When a sheet of FeS is calculated with optB88-vdW, the work function is 4.90 eV.
When a 2D slab of NbMoTe₄ is calculated with optB88-vdW, the work function is 5.21 eV.
We ran r²SCAN on a 2D slab of WNbS₂Te₂ (remark: doubtful) and found that its work function is 4.89 eV.
When a 2D slab of ZrSnTe₄ is calculated with r²SCAN, the work function is 5.32 eV.
When a sheet of VNI is calculated with PW91, the work function is 3.91 eV.
When a 2D slab of VOBr (biaxial strain ε∥ = +4%) is calculated with revPBE, the work function is 5.30 eV.
We ran PBE on a 2D slab of MoReS₂Se₂ (remark: doubtful) and found that its work function is 4.72 eV.
We ran PBEsol on a 2D slab of Hf₃TaSe₈ and found that its work function is 4.99 eV.